DFT results

crystal, space group, theory, volume [Å³/atom]
Cd4BeSe5, I-4, r2SCAN+rVV10, 26
Zr2MoPd, Fm-3m, r2SCAN+rVV10, 18
La15Ni8O32, Cm, r²SCAN, 13
ScMgAl2, P4/mmm, r²SCAN, 19
MnGe2I6, P-31m, r2SCAN+U+rVV10, 35
Cu3AsSe2S2, C2, r²SCAN, 20
YZr2Ga, P4/mmm, r²SCAN, 22
MoPd7, C2/m, r²SCAN, 15